Computed values

HSE06 run on Ti_Zr substitution in the TiN(001)/amorphous ZrO2/TiN(001) sandwich containing 5.2 extra O per nm², 2.3 Å from the electrode's outer plane at interface 1, at a site bonded to 1 N + 6 O, 8.6×10¹³ per cm² (remark: one site in one model; includes a wider rearrangement of the stack; only its sign was checked against measurements) finished: shift of the electron barrier (positive if the effective work function rises) = 0.04 eV
r2SCAN run on magnesium on hafnium's site in a stack of monoclinic HfO2(010) sandwiched between TiN(001) electrodes with 7.5 more oxygen atoms per nm², 3.1 Å from the electrode's outer plane at interface 1, in the monoclinic HfO2, at a site bonded to 7 O, 9.4×10¹³ per cm² (remark: one site in one model; includes a wider rearrangement of the stack; only its sign was checked against measurements) finished: shift of the electron barrier (positive if the effective work function rises) = 0.31 eV